Calculated properties

neodymium-doped wurtzite GaN (25% of cation sites), stress-free, one quasi-random Ga36Nd12N48 cell | r²SCAN+rVV10 (remark: not checked against measurements) | square of the thickness-mode electromechanical coupling factor kt: 3.7 %
amorphous Si3N4 with 4.3 NH2 and 4.3 NH per nm², reaction Ru(dmbd)(CO)3 → Ru(dmbd)(CO)2* + CO (Ru(dmbd)(CO)3 = tricarbonyl(2,3-dimethylbutadiene)ruthenium) at a full inhibitor layer of acetic acid (bound by AcOH + NH2* → C2H3O2* + NH3; 4.3 per nm²), 1.16 nm² cell, gas at 10 Pa | transition-state theory on optB88-vdW//r²SCAN+rVV10 (remark: not checked against measurements; a spectator ligand has slipped on or left its metal; its edge-sharing tetrahedra may be unusually reactive; one patch of a glass that a learned potential made; the slab has a lower form; with estimated vibrations) | base-10 logarithm of the unimolecular rate constant from the adsorbed state in s⁻¹ at 250 °C: -10.8
dissociative ionization of gaseous Si3Cl8 by electron impact to give Si(SiCl3)Cl2 + SiCl3⁺ + 2 e⁻, parent molecule: octachlorotrisilane | PBE0-D3(BJ)//ωB97X-D3(BJ) (remark: not checked against measurements) | thermodynamic threshold energy at 0 K: 11.05 eV
gaseous GaMe2(CH2Ph), name: (benzyl)dimethylgallium | binary-encounter-Bethe (BEB) theory on Hartree-Fock orbitals with an ωB97M-V threshold (remark: not checked against measurements) | σ_max (total electron-impact ionization): 24.0 Å² | electron energy at the peak of the ionisation cross section: 74 eV
amorphous In-Ga oxide (In:Ga = 3:1), O atom (bonded to 1 In and 2 Ga at 1.86 to 2.14 Å), defect-free, quenched sample 1 | HSE06 on r²SCAN geometries (remark: such values missed their lab check; a learned potential made the glass) | ¹⁷O quadrupole coupling constant (C_Q): 4.72 MHz
gaseous InMe3(NMe3) | PBE0-D3(BJ) | d(In-C), centre to ligand: 2.180 Å | d(In-N), centre to ligand: 2.434 Å | IAO charge on the central In: 0.90 e | central-atom In charge from Bader charge analysis: 1.28 e
gas-phase reaction LaCl2I → LaCl2 + I | ωB97M-V//PBE0-D3(BJ) (remark: not checked against measurements) | bond dissociation energy at 298 K (as an enthalpy): 374.5 kJ/mol | ΔrG (298 K, 1 bar): 339 kJ/mol | ΔrG (500 K, 1 bar): 314 kJ/mol | ΔrG (700 K, 1 bar): 288 kJ/mol
Ni_3 cluster supported on a MoS2 monolayer, unreacted with the surface | r²SCAN+rVV10 (remark: this method missed its lab check) | energy of the heaped or upright form less the flat-lying form: 1.13 eV
gaseous SbO2(OH), name: hydroxodioxoantimony | binary-encounter-Bethe (BEB) theory on Hartree-Fock orbitals with an ωB97M-V threshold (remark: not checked against measurements) | σ_max (total electron-impact ionization): 7.68 Å² | electron energy at the peak of the ionisation cross section: 90 eV
oxygen vacancy in TiN(001)/a-HfO2/TiN(001) stack with 5.2 extra O atoms per nm², 4.2 Å from the electrode's outer plane at interface 1, in the amorphous HfO2, at a site bonded to 4 Hf, 8.6×10¹³ per cm² | r²SCAN (remark: one site in one model; includes a wider rearrangement of the stack; only its sign was checked against measurements) | shift in electron barrier height (positive if the EWF increases): -0.45 eV
clean (0001) surface of ruthenium, surface Ru atom (bonded to 9 Ru, and to 2 C and Ru of the adsorbate; 0.1 Å above the adsorbate-free surface's top heavy atom) beside intact adsorbed (2,4-dimethylpentadienyl)(ethylcyclopentadienyl)ruthenium, coverage 0.99 per nm² | RPBE ΔSCF on r²SCAN+rVV10 geometries (remark: its lab check passed, but had no case like this; partly dissociated, with a bond stretched by over 18%) | Ru 3d5/2 core-electron binding energy (CEBE) from EF on a scale anchored to one measured line: 279.92 eV | EB(Ru 3d5/2) − EB(substrate Ru 3d5/2): -0.07 eV
Heusler LiAg2In (Fm-3m) | PBEsol (remark: not checked against measurements) | Fermi surface area (both spin channels included): 32.8 Å⁻² | average Fermi velocity: 13.0 ×10⁵ m/s | DOS at EF: 0.274 states/(eV atom)
GeSe2 in the amorphous state, reaction Se-Se + HF → Se-F + H-Se of one molecule with one Se-Se bond, at one 2.31 Å bond picked as typical, with the attacked Se bonded to 1 Se and 1 Ge, and the leaving Se to 1 Se and 1 Ge at an angle of 100° to the bond, in the product | r²SCAN+rVV10 (remark: a learned potential made the glass; the attacked bond doesn't fully break) | net Bader charge of the selenium atom under attack: 0.48 e | partial charge (Bader) on the leaving Se: 0.03 e | QTAIM charge of the molecule's F atom: -0.62 e | net atomic charge of the transferred H from Bader analysis: 0.05 e
amorphous phase of In-Ga-Zn-O with 1:1:2 cation stoichiometry, In atom (with a share of the trapped electrons; neighbours O at 2.13, 2.17 and 2.24 Å; nearest metal Zn at 2.61 Å; 1.51 Å from the defect) at an O vacancy (charge 0; the missing O was bonded to 1 In, 1 Ga and 2 Zn; nearest metals In at 1.5 Å, Zn at 2.2 Å, Zn at 2.3 Å, Ga at 2.7 Å and Zn at 3.5 Å) | LAK on r²SCAN geometries (remark: such values missed their lab check, which had only other elements; a learned potential made the glass) | C_Q(¹¹⁵In): -406 MHz | EFG asymmetry parameter η: 0.57
InGaZnO4 (amorphous, quench rate = 3 K/ps), O atom (bonded to 3 In and 1 Ga; 3.81 Å from the defect) at an O vacancy holding one H (charge -1; as H on metal; the missing O was bonded to 3 Ga; nearest metals Ga at 1.9 Å, Ga at 2.4 Å, Ga at 2.5 Å, Ga at 2.7 Å and Zn at 3.4 Å) | r²SCAN (remark: not checked against measurements; a learned potential made the glass; it may ionize in a larger cell; metals trap two of the electrons, and in HSE06 such forms are almost never as stable as charge +1; without the cell's charged background, about 0.2 eV higher per unit of positive charge; with the core hole its sign may differ) | initial-state chemical shift of the O 1s binding energy from its mean in the defect-free film: -0.01 eV | initial-state contribution to the O 1s binding energy shift, referenced to the same atom with no defect present: 0.09 eV
alpha-quartz SiO2 (P3221), Zr on Si's site next to a vacancy of O, charge +1, spin 1/2, about C1 symmetry | HSE06 (remark: this charge is never the stable one) | spin population summed over all O atoms: 0.26 electrons | spin population summed over all Si atoms: 0.46 electrons | spin population summed over all Zr atoms: 0.28 electrons
near-interfacial H_i defect in an a-HfO2/a-InGa3Zn2O8 stack, 0.6 Å into the amorphous InGa3Zn2O8 from interface 2, bonded to 1 O at charge +1, bonded to 1 Ga + 1 Hf at charge -1 | r²SCAN (remark: one site in one model; one charge is only metastable; the same calculation in HSE06 missed its lab check) | (+1/0) charge transition level above the VBM of amorphous InGa3Zn2O8: 4.30 eV
IrSi (Pnma, #62), freestanding 0.83 nm thick membrane with (100) surface orientation, made, 9 atomic layers, both faces Si-terminated and cut 1.00 Å above the next Ir layer | PBEsol on rescaled r²SCAN geometries | DOS at EF: 0.547 states/(eV atom)
Hf2Si2O5N2 in the amorphous state, reaction Si-O + HF → Si-F + H-O of one molecule with one Si-O bond, mean over 2 typical bonds | rev-vdW-DF2 on r²SCAN+rVV10 geometries (remark: barely checked against measurements; a learned potential made the glass; probably about 0.2 eV too low, to judge by coupled cluster on molecules; the search is unsure in glasses with a metal; many such bonds gave no path; the molecule may have easier ways to react; at some sites the attacked bond doesn't fully break; at some sites a higher saddle may lie on the way) | E(TS) − E(free molecule) − E(empty glass): 0.69 eV
monoclinic HfO2 (P21/c, #14), H_i-H_i pair, net spin 1 μB at charge -1 and 0 μB at charge -2, in a metastable form at charge -1 | DD-r²SCAN (remark: one charge is never the lowest (negative U); it has rearranged away from the named sites; the pair isn't bound at some charges; the carrier changes its orbital on the way; the host also self-traps holes; from an extrapolated curve; such barriers missed their lab check, and real ones can be far lower) | classical barrier for hole capture at charge state -2 (configuration-coordinate diagram): 0.47 eV
gas-phase reaction Al(CH3CH(CH2)CH3)2Br → Al(CH3CH(CH2)CH3)(CH3CHCH2)Br + CH3 | ωB97M(2)//PBE0-D3(BJ) (remark: not checked against measurements) | molar enthalpy of reaction at 298 K: 333.4 kJ/mol
monoclinic ZrO2 (P21/c, #14), Cu_Zr defect, charge +2, spin 3/2, about C1 symmetry, nucleus: Cu with 4 O at 1.80 to 1.84 Å, part of the defect, 1.84 Å from the atom with the most spin | r²SCAN on HSE06 geometries (remark: transition-metal guests' couplings missed their lab check; a lower, rearranged state exists; the ground state is unsure) | ⁶³Cu isotropic hyperfine constant: -33.3 MHz | ⁶³Cu anisotropic hyperfine constant b (A∥ = a + 2b): 7.48 MHz
amorphous phase of In-Ga-Zn-O with 1:1:4 cation stoichiometry, O atom (bonded to 1 In and 2 Zn; 2.98 Å from the defect) at interstitial H (charge -1; as a hydroxyl; nearest metals Zn at 2.5 Å, Zn at 2.5 Å, Zn at 2.5 Å, Zn at 2.6 Å and Zn at 3.1 Å) | HSE06 on r²SCAN geometries (remark: such values missed their lab check; a learned potential made the glass; metals trap two of the electrons, and in HSE06 such forms are almost never as stable as charge +1; the sign means little, as η is near 1) | ¹⁷O quadrupole coupling constant (C_Q): 3.44 MHz
4H-SiC (P63mc), vacancy of Si next to interstitial H, 4H polytype, charge -1, spin 1, on the hexagonal site of Si, about C3v symmetry, nucleus: C with 4 Si at 1.88 to 1.90 Å, 2.97 Å from the atom with the most spin, mean of 3 alike | r²SCAN on HSE06 geometries | integrated spin magnetization in the atom's Voronoi volume: 0.024 electrons
wurtzite AlN with Ca on 8.33% of the cation sites and Ge on 8.33% of the cation sites, stress-free, one quasi-random Al40Ca4Ge4N48 cell | r²SCAN+rVV10 | Al effective coordination number: 3.9 | mean bond length at Al sites: 1.894 Å | Ca effective coordination number: 4.0 | mean bond length at Ca sites: 2.226 Å | Ge effective coordination number: 3.9 | mean bond length at Ge sites: 1.886 Å
intermediate in the gas-phase exchange of ligands between AlCl3 and Al(CH3)3 to give Al(CH3)Cl2 and Al(CH3)2Cl, singlet, with both the old and the new bonds | ωB97X-D3(BJ) | d(Al–Cl) for the bond formed by the reaction: 2.31 Å | Mayer bond order of the Al–Cl bond formed in the reaction: 0.57
the reaction SiClF2* → SiF2* + Cl* on Si-terminated C54-TiSi2(111) | rev-vdW-DF2 (remark: this method missed its lab check; the saddle has no imaginary mode on a rigid slab) | transition-state energy relative to the adsorbed reactant: 0.29 eV
gas-phase dissociative ionization e⁻ + EtC≡CEt → CH3CHCCCH2CH3 + H⁺ + 2 e⁻, parent molecule: 3-hexyne | r²SCAN-D4//ωB97X-D3(BJ) | thermodynamic threshold energy at 0 K: 16.97 eV
gaseous GeOI2, name: diiodooxogermanium | ωB97M-V//ωB97X-D3(BJ) (remark: not checked against measurements; probably a little low, as the bonds to iodine come out too short) | EA_vert: 1.53 eV | vertical electron detachment energy of the anion: 3.59 eV
amorphous phase of In-Ga-Zn-O with 5:1:3 cation stoichiometry, Zn atom (bonded to 6 O; 2.58 Å from the defect) at interstitial H (charge +1; as a hydroxyl; nearest metals In at 2.6 Å, Zn at 2.6 Å, In at 2.6 Å, In at 2.6 Å and In at 2.7 Å) | r²SCAN (remark: such values missed their lab check; a learned potential made the glass) | electric quadrupole interaction constant C_Q(⁶⁷Zn): 9.9 MHz | EFG asymmetry parameter η: 0.82
bare Ge(100), with buckled dimers (p(2×2)) versus amorphous SiO2 with 4.1 OH per nm², initial uptake of SiH3Cl with no inhibitor, precursor at 10 Pa | transition-state theory on rev-vdW-DF2//r²SCAN+rVV10 (no better than guessing on published processes) (remark: this method missed its lab check on sticking probabilities; first steps on ideal surfaces, not a film's selectivity; one patch of a glass that a learned potential made; the limits are for a further step that takes 1 s or no time; the slab has a lower form; this approach missed its lab check on selectivity) | lower limit of log₁₀[r_uptake(bare Ge)/r_uptake(SiO2)] at 400 °C: 1.7 | lower limit of log₁₀[r_uptake(bare Ge)/r_uptake(SiO2)] at 500 °C: 0.1 | lower limit of log₁₀[r_uptake(bare Ge)/r_uptake(SiO2)] at 600 °C: -1.2 | log₁₀ of the bare Ge to SiO2 uptake-rate ratio at 400 °C (upper limit): 4.5 | log₁₀ of the bare Ge to SiO2 uptake-rate ratio at 500 °C (upper limit): 3.9 | log₁₀ of the bare Ge to SiO2 uptake-rate ratio at 600 °C (upper limit): 3.5
formation of CH4* and Si* from SiCH3* and H* on the Si-terminated PtSi (011) facet (axis convention b < a < c) | rev-vdW-DF2 (remark: not checked against measurements) | reaction energy for separately adsorbed reactants and products: 0.75 eV